DFT results

compound, symmetry, system, theory, calculated band gap Eg [eV], experiment
silver indium telluride (AgInTe₂), I4̄2d, biaxially strained by +0.5% in the (100) plane, HSEsol, 0.9, unstrained AgInTe2 (I-42d): band gap = 1.0 eV